DFT results

TaMoN2 in P3
functional: r2SCAN+SOC
near-Fermi-level density of states (DOS, window half-width ≈ 0.4 eV): 0.498 states/eV per atom

GaAlN2 (11-20) in P3m1, 6.3 Å film
functional: DFT-PBEsol
IP: 5.9 eV

VWN2 in Imm2, Ni incorporated on the vanadium sublattice, 1 in 8
functional: r2SCAN+rVV10
near-Fermi-level density of states (DOS, window half-width ≈ 0.4 eV): 0.394 states/eV per atom

Cd2Hg2SeTe3 in R3m
functional: PET-OMAD-S (machine-learned potential)
remark: without LO-TO splitting
maximum zone-center phonon frequency (no LO-TO splitting): 178 cm⁻¹

Si4GeSn3 in Cm, Sb incorporated on the Ge sublattice, 1 in 4
functional: rVV10
remark: doubtful: it includes the strain energy of another functional's geometry
substitution energy E_sub: 0.6 eV

HfTi2ZrO8 in P422
functional: DFT-r2SCAN
density: 6.539 g cm⁻³
mean nearest-neighbor separation: 1.922 Å
a-axis lattice constant: 5.069 Å
unit-cell parameter c: 4.876 Å
average distance between Hf and its 4 nearest neighbours: 2.181 Å
average distance between Ti and its 4 nearest neighbours: 1.868 Å

InGaAlP3 in P3m1, Mg incorporated on the In sublattice, under +1% of biaxial strain in the (0001) plane (on the ordered crystal's own axes), 1 in 4
functional: DFT-PBEsol
substitution energy E_sub: 0.2 eV

HfZrBr6Cl2 in P1
functional: DFT-r2SCAN
remark: doubtful: it includes the strain energy of another functional's geometry
heat of formation: -1.8 eV/atom

CoRuAl2 (110) in P4/mmm, 8.2 Å film
functional: PW91
remark: doubtful: it includes the strain energy of another functional's geometry
γ_surf: 2.3 J m⁻²

Ge2CSi5 in Pm
functional: DFT-PBE
calculated E_gap: 0.0 eV

Mn3VAl2B4 in Cm
functional: DFT-PBEsol
cell volume per atom: 9 Å3/atom

HgMg2SeTe2 (100) in Imm2, 6.7 Å film
functional: PBEsol+D3
remark: doubtful: it includes the strain energy of another functional's geometry
γ_surf: 0.5 J m⁻²